Formula; Symmetry; System; Theory; Remark; Result
PdPtTe2Se2; Pc, No. 7; neutral antisite Pd on the Te sublattice (next to 1 Pd, 2 Pt and 1 Se), 24-atom supercell; DFT-PBEsol; -; computed energy gap between occupied and unoccupied states 0.000 eV
Cd5Hg3S4Se4; R3m; P substituting for Se (site 2 of 4), 1 in 12; DFT-r2SCAN; -; computed energy gap between occupied and unoccupied states 0.000 eV
Ag3PSe4; Pmn21, No. 31; Ru substituting for P, on 1 of 4 sublattice sites; DFT-HSE06; -; "computed energy gap between occupied and unoccupied states 0.723 eV; cell spin magnetic moment 1 μB; largest atomic spin magnetic moment 0.478 μB"
Sc5Al3N8; P4mm; neutral Sc vacancy (site 1 of 4), 32-atom cell; RS-DDH; -; computed energy gap between occupied and unoccupied states 0.000 eV
Ga3NP2; R3, No. 146; S substituting for P (site 2 of 2), on 1 of 8 sublattice sites; r²SCAN+D3(BJ)-ATM; -; computed energy gap between occupied and unoccupied states 0.000 eV
gamma-dinickel orthosilicate; -; Cl substituting for O, on 1 of 16 sublattice sites; DFT-HSE06; doubtful: the run may have ended in a false, metastable or unconverged electronic or spin state; computed energy gap between occupied and unoccupied states 0.000 eV
Zn4RuHf5; P4/mmm, No. 123; -; SG4; -; computed energy gap between occupied and unoccupied states 0.000 eV
SnSb2Te4; R-3m, No. 166; Se substituting for Sn, on 1 of 4 sublattice sites; LDA+U; -; computed energy gap between occupied and unoccupied states 0.000 eV